Calculated properties

| Crystal | Space group | Method | Remark | Result |
|---|---|---|---|---|
| tetragonal LiBaScAs2 | I-4m2, #119 | DFT (LDA) | - | CBM effective mass 0.29 mₑ |
| tetragonal ordered Cs0.5Li0.5Cl | P4/nmm, #129 | LAK | doubtful: it includes the strain energy of another functional's geometry | E_form -2.24 eV per atom |